{"formula": "Ge3Ta5C5Sn3", "sg": "P3m1, No. 156", "case": "at a pressure of 8 GPa", "xc": "LDA", "average DOS within approximately ±0.4 eV of the Fermi level [states/eV per atom]": 0.525}
{"formula": "AlBP2", "sg": "Amm2, No. 38", "xc": "r2SCAN+rVV10", "average DOS within approximately ±0.4 eV of the Fermi level [states/eV per atom]": 0.062}
{"formula": "Ge4WZrO8", "sg": "P2/m, No. 10", "xc": "PBEsol", "remark": "doubtful", "average DOS within approximately ±0.4 eV of the Fermi level [states/eV per atom]": 0.240}
{"formula": "Nb8C3N5", "sg": "Amm2, No. 38", "case": "uniaxial strain ∥ [010]: +1.5%", "xc": "PBEsol", "average DOS within approximately ±0.4 eV of the Fermi level [states/eV per atom]": 0.426, "total energy per atom referenced to zero strain [meV/atom]": 5.560, "uniaxial stress (+ tensile, − compressive) [GPa]": 11.10}
{"formula": "In", "sg": "R-3m", "xc": "MS2", "average DOS within approximately ±0.4 eV of the Fermi level [states/eV per atom]": 0.435}
{"formula": "SnSi9C2", "sg": "Cm", "case": "-3% uniaxial strain along [010], other dimensions held", "xc": "PBEsol", "average DOS within approximately ±0.4 eV of the Fermi level [states/eV per atom]": 0.158, "uniaxial stress (+ tensile, − compressive) [GPa]": -4.904}
{"formula": "ordered Hf0.5Zr0.5As2", "sg": "Pmn21, No. 31", "case": "+1.5% isotropic strain within the (100) plane", "xc": "LDA", "average DOS within approximately ±0.4 eV of the Fermi level [states/eV per atom]": 0.173, "total energy per atom referenced to zero strain [meV/atom]": 5.863, "average in-plane stress (tensile positive) [GPa]": 3.570}
{"formula": "HfTa2Nb3C6", "sg": "Cm, No. 8", "case": "-3% isotropic strain within the (100) plane", "xc": "r2SCAN", "average DOS within approximately ±0.4 eV of the Fermi level [states/eV per atom]": 0.300}
{"formula": "Ga2B4N3P3", "sg": "P3m1", "case": "on the lattice of Al2B4N3P3", "xc": "rev-vdW-DF2", "remark": "doubtful: a control may not isolate what it is meant to, or may not be quite as described", "average DOS within approximately ±0.4 eV of the Fermi level [states/eV per atom]": 0.206}
{"formula": "Hf2Zr5CN6", "sg": "Cm, No. 8", "case": "+2.4% isotropic strain within the (001) plane", "xc": "PBE", "average DOS within approximately ±0.4 eV of the Fermi level [states/eV per atom]": 0.297}
{"formula": "GaIn2Sb3", "sg": "Cmcm, No. 63", "xc": "PBEsol", "average DOS within approximately ±0.4 eV of the Fermi level [states/eV per atom]": 0.546}
{"formula": "TaNb4CrN6", "sg": "P3m1, No. 156", "case": "uniaxial [11-20] strain of +1.6%, laterally clamped", "xc": "PBEsol", "average DOS within approximately ±0.4 eV of the Fermi level [states/eV per atom]": 0.310, "total energy per atom referenced to zero strain [meV/atom]": 4.669, "uniaxial stress (+ tensile, − compressive) [GPa]": 9.411}